Si (001) (clean, 2x1, top 3 layers Ge), reaction Si2H6(g) → Si2H5* + H* (dissociative adsorption) at the two atoms of one dimer (bare Ge and bare Ge), A = 2.36 nm² per surface cell / rev-vdW-DF2//r2SCAN+rVV10 (remark: r2SCAN+rVV10 missed its lab check on barriers) / activation barrier from the adsorbed state: 0.63 eV / saddle-point energy relative to the separated reactants: 0.17 eV / backward reaction barrier: 1.51 eV / overall reaction barrier, maximum energy rise from any state to a subsequent state: 0.63 eV
hydroxylated (101) face of α-cristobalite (SiO2) bearing 4.9 Q³ silanols per nm², etch step (*O)2(*S)SiF + CH3F(g) → (*O)2SiF2 + *S(CH3) (CH3F breaking the Si-S back bond; S in place of one of the site's O neighbours), simulation cell of 1.63 nm² / HSE06-D3(BJ)//r2SCAN+rVV10 (remark: r2SCAN+rVV10 missed its lab check on barriers) / energy barrier from the adsorbed reactants to the transition state: 1.98 eV / relative TS energy (separated reactants = 0): 1.61 eV
dimer-reconstructed Si(100)-(2×1) surface with each dimer atom capped by one F, etch step (*Si)SiF3 + HF(g) → *SiH + SiF4(g) (HF breaking the last Si-Si back bond; once the site has reacted with 2 F2), surface area of 1.18 nm² per cell / ωB97M-V//r2SCAN+rVV10 with a CCSD(T) cluster correction (remark: r2SCAN+rVV10 missed its lab check on barriers) / intrinsic activation energy (relative to the adsorbed reactant): 1.81 eV / transition-state energy vs. reactants at infinite separation: 1.57 eV / barrier for the reverse step, starting from the adsorbed products: 3.53 eV / Ea,overall (largest rise from any state to a later one, incl. desorption): 1.81 eV